vdW-DF2 run on MgCoO2 (R-3m), at 4 GPa finished: DOS at the Fermi level = 0.698 states/eV per atom, mean Fermi velocity ⟨v_F⟩ = 1.245 10⁵ m/s, spin polarization P close to the Fermi level = -100 %, largest atomic spin magnetic moment = 2.564 μ_B
MACE-MPA-0 (machine-learned potential) run on monoclinic Ge₃NiPd₃Pt₂ (#6) finished: bulk modulus B = 163 GPa
r²SCAN run on monoclinic AlAs₆In₅ (#8) finished: calculated minimum direct band gap = 0.416 eV
r²SCAN run on hexagonal dinickel germanide (Ni₂Ge) (#194), +1% (0001) biaxial strain finished: calculated band gap = 0.0 eV